Calculated properties

ordered In<sub>0.5</sub>Al<sub>0.5</sub>P (space group P-4m2), P = 1.5 GPa | SevenNet-0 (machine-learned potential) | lowest optical phonon frequency at Γ (imaginary shown as negative) 57.77 cm^-1
ordered Ga<sub>0.2</sub>Sc<sub>0.8</sub>N (space group I-4) | r2SCAN meta-GGA | m<sub>e</sub>* 1.90 m0
HfTi<sub>2</sub>N<sub>2</sub> (space group Immm), P = 10 GPa | vdW-DF3-opt2 | atomic volume 11.7 Å³ per atom
BiInSb<sub>2</sub>S<sub>6</sub> (space group Cm) | r2SCAN+D3(BJ) | unit cell dimension a 18.64 Å | b lattice parameter 3.879 Å | unit-cell edge length c 6.830 Å | ρ 5.143 g/cm^3 | ⟨d<sub>NN</sub>⟩ 2.613 Å | angle between the a and c axes of the conventional cell 96.73 deg
Au<sub>3</sub>InSb<sub>2</sub> (space group I4/mmm), +1.8% shear deformation between [100] and [001] | r2SCAN meta-GGA | electronic density of states near the Fermi level (within about 0.2 eV) 0.389 states/eV per atom | energy relative to the unstrained structure 0.184 meV per atom | τ 0.141 GPa
LaGaO<sub>2</sub>S (space group P4mm) | rVV10 | E<sub>f</sub> -2.40 eV atom⁻¹
CoSe (space group P6<sub>3</sub>/mmc) | r2SCAN meta-GGA (remark: without LO-TO splitting) | highest-frequency Γ mode without LO–TO splitting 210 cm^-1
MgAuPtAl (space group F-43m), constrained to the MgRhPtAl lattice | r2SCAN meta-GGA | electronic density of states near the Fermi level (within about 0.2 eV) 0.250 states/eV per atom | average v<sub>F</sub> 12.59 10⁵ m/s | direction-averaged Drude plasma frequency 8.682 eV | direction-averaged ρλ 8.366 10⁻¹⁶ Ω m²
Ta<sub>5</sub>W<sub>2</sub> (space group R-3m) | r2SCAN meta-GGA | electronic density of states near the Fermi level (within about 0.2 eV) 0.912 states/eV per atom
PtPd (space group I4<sub>1</sub>/amd) | EAM (force field) | atomic volume 14.7 Å³ per atom
LaYCu2O4 (space group P-3m1) | TM | m<sub>e</sub>* 0.85 m0
SnHfO<sub>3</sub> (space group R3m), starting from the R3m structure | MS0 | atomic volume 14.2 Å³ per atom
ordered In<sub>0.75</sub>Al<sub>0.25</sub>Sb<sub>0.25</sub>As<sub>0.75</sub> (space group R3m) | DFT (PBEsol) (remark: without LO-TO splitting) | highest-frequency Γ mode without LO–TO splitting 348 cm^-1
BaLaAgS<sub>2</sub>Se (space group Cmcm) | DFT (PBEsol) | atomic volume 26.5 Å³ per atom
CsK<sub>2</sub>Au<sub>3</sub> (space group P4/mmm), constrained to the CsRb<sub>2</sub>Au<sub>3</sub> lattice | r2SCAN meta-GGA | ⟨d<sub>NN</sub>⟩ 3.548 Å | mean K-site bond distance (CN = 8) 3.516 Å
PbSn<sub>2</sub>HgTe<sub>4</sub> (space group P2/m) | HSE06 hybrid DFT | electronic density of states near the Fermi level (within about 0.4 eV) 0.254 states/eV per atom